[optB88-vdW] Mg2PTe2 (P63/mmc) (remark: doubtful): electronic density of states near the Fermi level (within about 0.2 eV) = 0.696 states/eV per atom
[revPBE] Pt₂GeSi (Pmn2₁, orthorhombic): electronic density of states near the Fermi level (within about 0.2 eV) = 0.232 states/eV per atom